First-principles data

atomic H adsorbed on Ru(0001) precovered with 7.9 H per nm², 1.02 nm² cell by rev-vdW-DF2 (remark: this method missed its lab check on clean surfaces) -> reaction energy of formation from gaseous H$_{2}$ -0.59 eV, adsorption energy difference from the bare surface (positive if weaker) 0.02 eV
amorphous InGaZnO$_{4}$ (a-InGaZnO$_{4}$), O atom (bonded to 1 In and 2 Ga; 2.97 Å from the defect) at an O vacancy (charge +2; the missing O was bonded to 1 In, 1 Ga and 1 Zn; nearest metals Ga at 2.1 Å, Zn at 2.1 Å, In at 2.5 Å, Ga at 3.0 Å and Zn at 3.4 Å) by LAK on r2SCAN geometries (remark: such values missed their lab check; a learned potential made the glass) -> C_Q(¹⁷O) 5.08 MHz
gaseous SnF2(NH2)2⁺, doublet, cation of: diamidodifluorotin by ωB97X-D3(BJ) -> zero-point energy correction 1.463 eV
GaN(10-10), with one NH2 on each top Ga and one H on each top N, O atom (in ClMoO2; bonded to Mo) of the adsorbed product of the step N-H* + MoO2Cl2 → N-MoO2Cl* + HCl, coverage 1.01 per nm² by r2SCAN on r2SCAN+rVV10 geometries (remark: the product may have lower forms) -> Bader charge on O in the ground state -0.82 e
GaAl7N8 [Cm], B on Al's site, an ordered alloy, on the 4b site with 4 N neighbours at a mean 1.89 Å by DFT-r2SCAN -> number of unpaired electrons in the +1 charge state 1, number of unpaired electrons in the 0 charge state 0.0
InAs [F-43m], Si_As at the (111) intrinsic stacking fault, charge -1 by r2SCAN (VASP) -> Q$_{Bader}$(Si), site nearest the fault plane -0.4 e, d$_{min}$(Si–In) at the site closest to the fault plane 2.572 Å, off-center displacement of Si at the site closest to the fault plane 0.00 Å, silicon Bader net charge away from the fault (bulk-like site) -0.4 e, d$_{min}$(Si–In) far from the fault 2.571 Å, off-center displacement of Si far from the fault 0.00 Å
beta-Si3N4 [P63/m], Ti on Si's site, charge -2, spin 1, about Cs symmetry, nucleus: Ti with 5 N at 1.96 to 2.67 Å, part of the defect and with the most spin by DFT-HSE06 (remark: not checked against measurements; the sign means little, as η is near 1) -> ⁴⁷Ti QCC -28.7 MHz, asymmetry parameter of the electric-field-gradient (EFG) tensor 0.91
the gas-phase ion-pair formation e⁻ + ZnCl2(OMe2) → ZnCl(OMe2)⁺ + Cl⁻ + e⁻ by PBE0-D3(BJ)//ωB97X-D3(BJ) (remark: not checked against measurements) -> 0 K thermochemical threshold energy 7.39 eV
an isolated pair of neutral H and Mn atoms, lowest electronic state found, relative to the separate atoms by scalar-relativistic LDA (remark: not checked against measurements) -> E$_{int}$ at R = 1.2 Å -0.962 eV, E$_{int}$ at R = 1.3 Å -1.733 eV
Hf_Zr defect in a free-standing 1T-ZrS$_{2}$ monolayer by dielectric-dependent range-separated hybrid r2SCAN (remark: the defect holds the carrier little better than the perfect sheet does; such values missed their lab check) -> (+2/0) transition level above the valence band 0.23 eV, (+2/0) transition level below the conduction band 2.62 eV, (+2/0) transition level referenced to vacuum -7.27 eV
bare C54-TiSi2(001), acetic acid adsorbed, 1.57 nm² cell, gas at 10 Pa by transition-state theory on r2SCAN+rVV10 (remark: not checked against measurements; includes a rearrangement of the surface; the slab has a lower form) -> log10 of the fractional coverage of physisorbed or chemisorbed intact molecules in equilibrium with the gas at 250 °C, not counting reactions 0.0
amorphous Ga$_{2}$O$_{3}$ (a-Ga$_{2}$O$_{3}$), H atom (neighbours Ga at 1.53 Å (which has 3 O); nearest O at 2.71 and 2.72 Å) at an O vacancy holding one H (charge 0; as H on metal; the missing O was bonded to 3 Ga; nearest metals Ga at 1.8 Å, Ga at 2.0 Å, Ga at 2.1 Å, Ga at 3.2 Å and Ga at 3.4 Å) by DFT-r2SCAN (remark: a learned potential made the glass; this form is never the stable one in HSE06) -> integrated s spin density within the atom's PAW sphere 0.017 electrons
α-quartz SiO$_{2}$ [P3$_{2}$21], Ga at the Si position adjacent to P at the Si position, charge -1, spin 1/2, about C1 symmetry, nucleus: Ga with 4 O at 1.79 to 1.83 Å, part of the defect, 3.14 Å from the atom with the most spin by DFT-HSE06 (remark: this charge is never the stable one; the isotropic part lacks core polarization) -> isotropic hyperfine parameter a(⁶⁹Ga) -4.41 MHz, dipolar hyperfine coupling T(⁶⁹Ga) (A∥ = A$_{iso}$ + 2T) 0.26 MHz
a Si dangling bond (backed by two O and one Ge) near the interface of SiO2 on Ge(001), 1.1 Å into the amorphous SiO2 from interface 2, total charge +1, reaction: Si-H + H in a bond of the channel → bare Si + H2 by HISS (remark: one path at one site in one model; the bonds that change differ from those named; more than one step, with one saddle converged; the same calculation in HSE06 missed its lab check) -> TS energy vs. isolated DB⁰ + H$_{2}$(g) + h⁺ at the Ge VBM 1.16 eV
In-Zn-O in the amorphous phase (In:Zn at. ratio 1:1), O atom (neighbours In at 1.97 Å (which has 5 O), In at 2.08 Å (6 O), In at 2.12 Å (6 O); 3.8 Å from the defect) at an O vacancy (charge +2; the missing O was bonded to 3 In and 1 Zn; nearest metals In at 2.1 Å, Zn at 2.5 Å, In at 2.6 Å, In at 2.6 Å and In at 3.5 Å), 1 eV broadening, energy scale calibrated to ZnO's measured peak by LAK with a full core hole on r2SCAN geometries (remark: such values missed their lab check; a learned potential made the glass; includes a lasting rearrangement of the glass) -> O K-edge absorption onset at a cross section of 0.25 Mb 530.99 eV, center of mass of the O K-edge XAS spectrum between 528 and 548 eV 538.51 eV, O K-edge XAS peak position (1st of 3 peaks) 533.3 eV, O K-edge photoabsorption peak location (no. 2 of 3) 538.2 eV, O K-edge XAS peak energy E$_{peak}$ (3rd of 3) 544.2 eV
Co(CO)(NO) adsorbed on Co/Si-terminated CoSi(100) precovered with 15.4 Si per nm², 1.17 nm² cell by rev-vdW-DF2 (remark: the surface itself rearranges; the layer rearranges into a higher form than its reference, and a lower one may exist) -> N–O bond length in the adsorbate 1.45 Å